{"formula": "tetragonal Sn2Pt4Ba", "sg": "No. 140", "xc": "r²SCAN", "average interband contribution to Im(ε) in the 800–2500 nm range": 25}
{"formula": "orthorhombic AlGaCuHf", "sg": "No. 47", "xc": "r²SCAN", "average interband contribution to Im(ε) in the 800–2500 nm range": 20}
{"formula": "tetragonal GaPd6Sb", "sg": "No. 123", "xc": "r²SCAN", "average interband contribution to Im(ε) in the 800–2500 nm range": 47}
{"formula": "orthorhombic Nb3P2", "sg": "No. 62", "xc": "r²SCAN", "average interband contribution to Im(ε) in the 800–2500 nm range": 46}
{"formula": "tetragonal Ga2Ir2NiMnTi2", "sg": "No. 115", "xc": "r²SCAN", "average interband contribution to Im(ε) in the 800–2500 nm range": 28}
{"formula": "rhombohedral MgY3La3S8", "sg": "No. 166", "xc": "r²SCAN", "average interband contribution to Im(ε) in the 800–2500 nm range": 1.5}
{"formula": "Rh5In4Ga", "sg": "P4/mmm", "xc": "r²SCAN", "average interband contribution to Im(ε) in the 800–2500 nm range": 25}
{"formula": "orthorhombic Y5Ge4", "sg": "No. 64", "xc": "r²SCAN", "average interband contribution to Im(ε) in the 800–2500 nm range": 23}
{"formula": "hexagonal AlNb4C2As", "sg": "No. 187", "xc": "r²SCAN", "average interband contribution to Im(ε) in the 800–2500 nm range": 32}
{"formula": "orthorhombic Sc2YP3", "sg": "No. 71", "xc": "r²SCAN", "average interband contribution to Im(ε) in the 800–2500 nm range": 7.4}
{"formula": "tetragonal PdNiNb2", "sg": "No. 123", "xc": "r²SCAN", "average interband contribution to Im(ε) in the 800–2500 nm range": 47}
{"formula": "tetragonal AlAu6Ca", "sg": "No. 123", "xc": "r²SCAN", "average interband contribution to Im(ε) in the 800–2500 nm range": 49}
{"formula": "orthorhombic dimolybdenum nitride", "sg": "No. 59", "xc": "r²SCAN", "average interband contribution to Im(ε) in the 800–2500 nm range": 25}
{"formula": "orthorhombic W5V6Ge", "sg": "No. 71", "xc": "r²SCAN", "average interband contribution to Im(ε) in the 800–2500 nm range": 57}
{"formula": "tetragonal IrLa2CaBa", "sg": "No. 123", "xc": "r²SCAN", "average interband contribution to Im(ε) in the 800–2500 nm range": 27}
{"formula": "monoclinic Zr2Hf3As2", "sg": "No. 12", "xc": "r²SCAN", "average interband contribution to Im(ε) in the 800–2500 nm range": 38}
{"formula": "tetragonal Bi2IrZr4", "sg": "No. 140", "xc": "r²SCAN", "average interband contribution to Im(ε) in the 800–2500 nm range": 29}
{"formula": "orthorhombic VTa2Si6", "sg": "No. 21", "xc": "r²SCAN", "average interband contribution to Im(ε) in the 800–2500 nm range": 17}
{"formula": "orthorhombic Np2FeN3", "sg": "No. 71", "xc": "r²SCAN", "average interband contribution to Im(ε) in the 800–2500 nm range": 20}
{"formula": "tetragonal GaMoRu2", "sg": "No. 123", "xc": "r²SCAN", "average interband contribution to Im(ε) in the 800–2500 nm range": 21}
{"formula": "CeMnAl2", "sg": "Cmcm", "xc": "r²SCAN", "average interband contribution to Im(ε) in the 800–2500 nm range": 33}
{"formula": "orthorhombic niobium arsenide", "sg": "No. 62", "xc": "r²SCAN", "average interband contribution to Im(ε) in the 800–2500 nm range": 26}
{"formula": "tetragonal Cu6Sr2Sb5", "sg": "No. 139", "xc": "r²SCAN", "average interband contribution to Im(ε) in the 800–2500 nm range": 15}
{"formula": "orthorhombic Mo2NbSi6", "sg": "No. 21", "xc": "r²SCAN", "average interband contribution to Im(ε) in the 800–2500 nm range": 11}